DFT results

| Formula | Space group | Case | Functional | Remark | IP [eV] |
|---|---|---|---|---|---|
| hexagonal NaGeSb | P6₃mc | (10-10) surface, 3.5 Å film | MS-PBEl | - | 4.61 |
| rhombohedral potassium hexafluorobromate (KBrF₆) | R-3m | (11-20) surface, 7.7 Å film | r²SCAN+rVV10 | - | 8.55 |
| tetragonal SnCdRb₂Te₄ | I-42m | (1 0 0) surface, 4.4 Å film | DFT-PBEsol | - | 5.30 |
| trigonal HgSnS₂ | P-3m1 | (11-20) surface, 5.4 Å film | DFT-HSE06 | - | 5.64 |
| monoclinic ZnMnF₄ | P2₁/c | (0 1 0) surface, 7.2 Å film | DFT-r2SCAN | not the ground state | 6.31 |
| rhombohedral Pt₃MnO₈ | R-3m | ultrathin sheet, 1 layer | HSEsol | not the ground state | 8.54 |
| trigonal ZnPbTe₂ | P3m1 | ultrathin sheet, 1 layer | DFT (LDA) | doubtful | 5.76 |
| rhombohedral PbAt₂ | R-3m | ultrathin sheet, 2 layers | HLE17 | - | 7.21 |
| Ga₆Se₅S | - | ultrathin sheet | PBEsol+D3(BJ) | doubtful | 5.73 |
| rhombohedral magnesium cyanamide (MgCN₂) | R-3m | (10-10) surface, 4.7 Å film | DFT-PBEsol | - | 3.80 |
| orthorhombic ordered GeS₀.₂₅Se₀.₇₅ | Cmc2₁ | ultrathin sheet, 2 layers | rev-vdW-DF2 | doubtful | 4.84 |
| tetragonal ordered SrSe₀.₈Te₀.₂ | I4/m | (1 0 0) surface, 14.9 Å film | DFT-PBEsol | - | 4.41 |
| monoclinic VHfO₄ | C2/m | (1 0 0) surface, 12.1 Å film | DFT-r2SCAN | - | 5.17 |
| triclinic Hf₃Lu₄O₁₂ | P-1 | (0 1 0) surface, 12.1 Å film | DFT-PBEsol | - | 6.20 |
| hafnium triselenide (HfSe₃) | - | ultrathin sheet | DFT-r2SCAN | - | 5.59 |
| HMnCl3 | - | In substituting for Mn in a sheet, 1 in 6 | DFT (LDA) | not the ground state; doubtful | 5.72 |
| rhombohedral ZnYPS | R-3m | ultrathin sheet, 1 layer | rVV10 | - | 6.29 |
| monoclinic nickel(II) tungstate (NiWO₄) | P2/c | (0 1 0) surface, 16.9 Å film | DFT-r2SCAN | not the ground state | 7.88 |
| cobalt trichloride (CoCl₃) | - | neutral Cl on the Co site in a sheet, 32-atom cell | DFT-HSE06 | - | 7.81 |
| In2AsSb | Pmc21 | (110) surface, 3.9 Å film | HSEsol | - | 5.38 |
| monoclinic Ga₂InAs₃ | C2 | (1 0 0) surface, 18.4 Å film | DFT-r2SCAN | - | 5.06 |
| rhombohedral ordered Mg₀.₈Cd₀.₂Te | R3m | (11-20) surface, 9.1 Å film | HLE16 | - | 7.00 |
| In2Al3P4Sb | Cm | (010) surface, 4.1 Å film | DFT-HSE06 | - | 6.01 |
| monoclinic TaInOBr₄ | C2 | ultrathin sheet, 1 layer | HSEsol+SOC | - | 6.65 |